{"compound": "O66.67Hf33.33 glass", "system": "hafnium-site selenium", "method": "DFT-HSE06", "remark": "this method missed its lab check; a learned potential made the glass", "SD of vertical charge transition level from E_VBM across defect sites (q: +2 → +1) [eV]": 0.36, "SD of vertical charge transition level from E_VBM across defect sites (q: +1 → 0) [eV]": 0.34, "SD of vertical charge transition level from E_VBM across defect sites (q: -1 → 0) [eV]": 0.41}